Q: What does r2SCAN with semicore states give for an O atom (bonded to 3 In and 1 Zn at 2.03 to 2.31 Å) in a-InGaZnO4 cooled at a rate of 3 × 10¹² K/s (melt-quench model no. 7, without defects) (remark: such values missed their lab check; a learned potential made the glass)?
A: The quadrupole coupling C_Q of ¹⁷O is -2.79 MHz.